First-principles data

| Crystal | Symmetry | Theory | Result |
|---|---|---|---|
| V4Cr3Al | P4/mmm | r²SCAN | magnetic polarization J 0.048 T; Fermi-level spin polarization -51 % |
| AgPd6Ba2Ge | C2/m, no. 12 | r²SCAN | ε_2 at 0.5 eV excluding the intraband (Drude) term 26; ε_2 at 0.75 eV excluding the intraband (Drude) term 22; ε_2 at 1 eV excluding the intraband (Drude) term 17; ε_2 at 1.25 eV excluding the intraband (Drude) term 14; ε_2 at 1.5 eV excluding the intraband (Drude) term 19; ε_2 at 2 eV excluding the intraband (Drude) term 19 |
| Al6Cu5Pt | Immm, no. 71 | r²SCAN | unscreened Drude plasma frequency ħω_p 5.68 eV; minimum principal-axis bare plasma energy ħω_p,min 5.11 eV; lowest plasmon excitation energy 17.33 eV; plasmonic FOM (−Re ε/Im ε) at 633 nm 0.48; total solar absorptance of an opaque surface 29 %; light transmittance τ_v of a 10 nm layer 14 % |
| PdTl2Br3Cl | Amm2, no. 38 | r2SCAN + SOC | valence-band spin-splitting energy 0.00 meV; conduction band spin-splitting energy 0.00 meV |
| AgRb3F8 | P6_3mc, no. 186 | r²SCAN | mean atomic volume 18 Å³ per atom |
| C2H10As2N2O4 | C2/c, no. 15 | r2SCAN+rVV10 | electron effective mass m* 1.60 m0 |
| BiLa3O | Pm-3m, no. 221 | r2SCAN+rVV10 | volume-normalized absorption cross section of a small nanosphere in water (400–700 nm) 23 μm²/μm³; volume-normalized absorption cross section of a small nanosphere in water (700–1350 nm) 8.4 μm²/μm³ |
| Zr2YN3 | P-3m1, no. 164 | r²SCAN | intraband plasma frequency 6.07 eV; rms band velocity at the Fermi level 8.21 ×10⁵ m/s; figure of merit ρ_0λ 11.5 ×10⁻¹⁶ Ω m²; minimum plasma frequency 5.39 eV; ω_p,max 6.38 eV; resistivity–mean free path product along the best axis 10.3 ×10⁻¹⁶ Ω m² |
| TiVB2 | Amm2 | r²SCAN | ε_2 at 0.5 eV excluding the intraband (Drude) term 16; ε_2 at 0.75 eV excluding the intraband (Drude) term 17; ε_2 at 1 eV excluding the intraband (Drude) term 22; ε_2 at 1.25 eV excluding the intraband (Drude) term 21; ε_2 at 1.5 eV excluding the intraband (Drude) term 24; ε_2 at 2 eV excluding the intraband (Drude) term 19 |
| Ag3LaSr | Cmcm, no. 63 | r²SCAN | C11 48.6 GPa; C12 28.4 GPa; C13 35.7 GPa; C22 78.1 GPa; C23 49.9 GPa; C33 73.5 GPa |
| K3Ta3Si2O13 | P-62m | r²SCAN | 3p orbital population per K atom (occupied states) 6.0; centre of gravity of the occupied K 3p states with respect to the top of the valence band -11.55 eV; 5d orbital population per Ta atom (occupied states) 2.3; centre of gravity of the occupied Ta 5d states with respect to the top of the valence band -3.67 eV; 3p orbital population per Si atom (occupied states) 0.9; centre of gravity of the occupied Si 3p states with respect to the top of the valence band -4.53 eV |
| Au2Sr2Ba3 | C2/m, no. 12 | r²SCAN | shear modulus of elasticity 9.6 GPa; Young's modulus (Y) 24.0 GPa; negative ratio of transverse to axial strain 0.25; theoretical density 5.29 g cm⁻³; bulk modulus (K) 16.1 GPa; Ranganathan–Ostoja-Starzewski anisotropy index 0.30 |